Simulation summary

formula & space group & case & theory & valence band maximum below the vacuum level [eV] & experiment \\
\hline
Cs2Sc4O7 & C2/m & (100) surface & r²SCAN+rVV10 & 2.8 & - \\
rhombohedral In$_2$O$_3$ (indium sesquioxide) & R$\bar{3}$ & (21$\bar{3}$4) surface plane & DFT (r2SCAN) & 5.8 & In2O3 (Ia-3): ionisation energy = 8.15 eV \\